Simulation summary

When the gas-phase abstraction Zn(C2H5)2 + CH3 → Zn(C2H4)(C2H5) + CH4 is calculated with transition-state theory with Eckart tunneling on ωB97M-V//ωB97X-D3(BJ), the log₁₀ of the second-order rate constant (cm³ molecule⁻¹ s⁻¹) in the infinite-pressure limit at 100 °C is -18.1, the log₁₀ of the second-order rate constant (cm³ molecule⁻¹ s⁻¹) in the infinite-pressure limit at 200 °C is -17.1, the log₁₀ of the second-order rate constant (cm³ molecule⁻¹ s⁻¹) in the infinite-pressure limit at 300 °C is -16.4 and the log₁₀ of the second-order rate constant (cm³ molecule⁻¹ s⁻¹) in the infinite-pressure limit at 400 °C is -15.8.
When the ligand-exchange pathway from InH2F + SiH4 to InH3 + SiH3F in the gas phase is calculated with transition-state theory with Eckart tunneling on PW6B95-D3(BJ)//ωB97X-D3(BJ) (remark: not checked against measurements; overstated, as the saddle lies below the reactants), the log₁₀ of the second-order rate constant (cm³ molecule⁻¹ s⁻¹) in the infinite-pressure limit at 100 °C is -13.4, the log₁₀ of the second-order rate constant (cm³ molecule⁻¹ s⁻¹) in the infinite-pressure limit at 200 °C is -13.2, the log₁₀ of the second-order rate constant (cm³ molecule⁻¹ s⁻¹) in the infinite-pressure limit at 300 °C is -13.1 and the log₁₀ of the second-order rate constant (cm³ molecule⁻¹ s⁻¹) in the infinite-pressure limit at 400 °C is -12.9.
When the gas-phase oxidative addition WCp2 + GeH4 → WH(GeH3)Cp2 is calculated with transition-state theory with Eckart tunneling on ωB97M-V//ωB97X-D3(BJ) (remark: this method missed its lab check on rates; spin-contaminated; needs a change of spin, so may be far slower; another path, which needs no crossing of spins, may set the rate; may be far slower at low pressure; strong spin-orbit coupling is left out), the log10 of the high-pressure-limit rate constant (cm³ molecule⁻¹ s⁻¹) for the singlet pathway at 100 °C is -16.8, the log10 of the high-pressure-limit rate constant (cm³ molecule⁻¹ s⁻¹) for the singlet pathway at 200 °C is -15.9, the log10 of the high-pressure-limit rate constant (cm³ molecule⁻¹ s⁻¹) for the singlet pathway at 300 °C is -15.3 and the log10 of the high-pressure-limit rate constant (cm³ molecule⁻¹ s⁻¹) for the singlet pathway at 400 °C is -14.9.
We ran transition-state theory with Eckart tunneling on ωB97M-V//ωB97X-D3(BJ) on the ligand-exchange pathway from Al(CH3)2Cl + GeH4 to AlH(CH3)Cl + GeH3CH3 in the gas phase (remark: not checked against measurements) and found that its log₁₀ of the second-order rate constant (cm³ molecule⁻¹ s⁻¹) in the infinite-pressure limit at 100 °C is -31.6, its log₁₀ of the second-order rate constant (cm³ molecule⁻¹ s⁻¹) in the infinite-pressure limit at 200 °C is -27.8, its log₁₀ of the second-order rate constant (cm³ molecule⁻¹ s⁻¹) in the infinite-pressure limit at 300 °C is -25.3 and its log₁₀ of the second-order rate constant (cm³ molecule⁻¹ s⁻¹) in the infinite-pressure limit at 400 °C is -23.6.
We ran transition-state theory with Eckart tunneling on ωB97M-V//ωB97X-D3(BJ) on the gas-phase ligand exchange Ti(CH3)2Cp2 + Si2H6 → TiH(CH3)Cp2 + CH3SiH2SiH3 (remark: not checked against measurements) and found that its log₁₀ of the second-order rate constant (cm³ molecule⁻¹ s⁻¹) in the infinite-pressure limit at 100 °C is -34.2, its log₁₀ of the second-order rate constant (cm³ molecule⁻¹ s⁻¹) in the infinite-pressure limit at 200 °C is -30.3, its log₁₀ of the second-order rate constant (cm³ molecule⁻¹ s⁻¹) in the infinite-pressure limit at 300 °C is -27.8 and its log₁₀ of the second-order rate constant (cm³ molecule⁻¹ s⁻¹) in the infinite-pressure limit at 400 °C is -25.9.
When gas-phase protolytic ligand exchange between RhCl3 and HN(CH3)2 forming Rh(N(CH3)2)Cl2 and HCl is calculated with transition-state theory with Eckart tunneling on CCSD(T)//ωB97X-D3(BJ) (remark: the same calculation in ωB97M-V missed its lab check on rates; a ground state's spin is unsure; needs a change of spin, so may be far slower; overstated, as the saddle lies below the reactants; the pair may be trapped as a complex; its basis overbinds saddles with such heavy atoms, so the barrier is probably too low), the log10 of the high-pressure-limit rate constant (cm³ molecule⁻¹ s⁻¹) for the singlet pathway at 100 °C is -9.4, the log10 of the high-pressure-limit rate constant (cm³ molecule⁻¹ s⁻¹) for the singlet pathway at 200 °C is -9.4, the log10 of the high-pressure-limit rate constant (cm³ molecule⁻¹ s⁻¹) for the singlet pathway at 300 °C is -9.5 and the log10 of the high-pressure-limit rate constant (cm³ molecule⁻¹ s⁻¹) for the singlet pathway at 400 °C is -9.8.
When the gas-phase ligand exchange ReF6 + SiCl4 → ReClF5 + SiCl3F is calculated with transition-state theory with Eckart tunneling on PW6B95-D3(BJ)//ωB97X-D3(BJ) (remark: not checked against measurements; strong spin-orbit coupling is left out), the log₁₀ of the second-order rate constant (cm³ molecule⁻¹ s⁻¹) in the infinite-pressure limit at 100 °C is -31.2, the log₁₀ of the second-order rate constant (cm³ molecule⁻¹ s⁻¹) in the infinite-pressure limit at 200 °C is -27.8, the log₁₀ of the second-order rate constant (cm³ molecule⁻¹ s⁻¹) in the infinite-pressure limit at 300 °C is -25.5 and the log₁₀ of the second-order rate constant (cm³ molecule⁻¹ s⁻¹) in the infinite-pressure limit at 400 °C is -23.9.
We ran transition-state theory with Eckart tunneling on ωB97M-V//ωB97X-D3(BJ) on the gas-phase reaction Si(CH3)2(N(CH3)2)2 + SiCl(OSiH3)3 → SiCl(CH3)2(N(CH3)2) + Si(OSiH3)3(N(CH3)2) (second reactant: a molecular model of a chloride; surface modeled: silica) (remark: not checked against measurements; part of the path wasn't followed, so the barrier may be higher) and found that its log₁₀ of the second-order rate constant (cm³ molecule⁻¹ s⁻¹) in the infinite-pressure limit at 100 °C is -30.5, its log₁₀ of the second-order rate constant (cm³ molecule⁻¹ s⁻¹) in the infinite-pressure limit at 200 °C is -27.9, its log₁₀ of the second-order rate constant (cm³ molecule⁻¹ s⁻¹) in the infinite-pressure limit at 300 °C is -26.0 and its log₁₀ of the second-order rate constant (cm³ molecule⁻¹ s⁻¹) in the infinite-pressure limit at 400 °C is -24.7.
We ran transition-state theory with Eckart tunneling on r2SCAN-D4//ωB97X-D3(BJ) on the gas-phase silylation RuF5 + SiHCl3 → Ru(SiCl3)F4 + HF (remark: not checked against measurements; a far lower saddle may exist) and found that its log₁₀ of the second-order rate constant (cm³ molecule⁻¹ s⁻¹) in the infinite-pressure limit at 100 °C is -21.6, its log₁₀ of the second-order rate constant (cm³ molecule⁻¹ s⁻¹) in the infinite-pressure limit at 200 °C is -20.3, its log₁₀ of the second-order rate constant (cm³ molecule⁻¹ s⁻¹) in the infinite-pressure limit at 300 °C is -19.3 and its log₁₀ of the second-order rate constant (cm³ molecule⁻¹ s⁻¹) in the infinite-pressure limit at 400 °C is -18.6.
When the gas-phase reaction MoCl2I3 + HI → MoClI4 + HCl is calculated with transition-state theory with Eckart tunneling on PBE0-D3(BJ)//ωB97X-D3(BJ) (remark: the same calculation in ωB97M-V missed its lab check on rates), the log₁₀ of the second-order rate constant (cm³ molecule⁻¹ s⁻¹) in the infinite-pressure limit at 100 °C is -17.1, the log₁₀ of the second-order rate constant (cm³ molecule⁻¹ s⁻¹) in the infinite-pressure limit at 200 °C is -16.5, the log₁₀ of the second-order rate constant (cm³ molecule⁻¹ s⁻¹) in the infinite-pressure limit at 300 °C is -16.1 and the log₁₀ of the second-order rate constant (cm³ molecule⁻¹ s⁻¹) in the infinite-pressure limit at 400 °C is -15.8.
We ran transition-state theory with Eckart tunneling on PW6B95-D3(BJ)//ωB97X-D3(BJ) on the gas-phase reaction MoH2Cp2 + SiCl(OSiH3)3 → MoH2CpCl + Si(OSiH3)3(cyclo[CHCHCHCHCH]) (second reactant: a molecular model of a chloride; surface modeled: silica) (remark: not checked against measurements) and found that its log₁₀ of the second-order rate constant (cm³ molecule⁻¹ s⁻¹) in the infinite-pressure limit at 100 °C is -42.9, its log₁₀ of the second-order rate constant (cm³ molecule⁻¹ s⁻¹) in the infinite-pressure limit at 200 °C is -37.5, its log₁₀ of the second-order rate constant (cm³ molecule⁻¹ s⁻¹) in the infinite-pressure limit at 300 °C is -33.9 and its log₁₀ of the second-order rate constant (cm³ molecule⁻¹ s⁻¹) in the infinite-pressure limit at 400 °C is -31.4.
We ran transition-state theory with Eckart tunneling on r2SCAN-D4//ωB97X-D3(BJ) on the gas-phase reaction WOCl4 + CH3SH → WO(CH3S)Cl3 + HCl (remark: the same calculation in ωB97M-V missed its lab check on rates) and found that its log₁₀ of the second-order rate constant (cm³ molecule⁻¹ s⁻¹) in the infinite-pressure limit at 100 °C is -15.7, its log₁₀ of the second-order rate constant (cm³ molecule⁻¹ s⁻¹) in the infinite-pressure limit at 200 °C is -15.5, its log₁₀ of the second-order rate constant (cm³ molecule⁻¹ s⁻¹) in the infinite-pressure limit at 300 °C is -15.2 and its log₁₀ of the second-order rate constant (cm³ molecule⁻¹ s⁻¹) in the infinite-pressure limit at 400 °C is -15.0.